Computed values

NbVPt6 in P4/mmm
functional: MACE-MPA-0 (machine-learned potential)
E_form: -0.51 eV/atom

CaNiCl6 in R-3
functional: r²SCAN
bulk modulus B: 31 GPa

CoZnAl2 in Cmcm
functional: r2SCAN+rVV10
average volume per atom: 13.4 Å3/atom

Ca2NiN2 in C2/m
functional: LDA
theoretical band gap E_g: 0.00 eV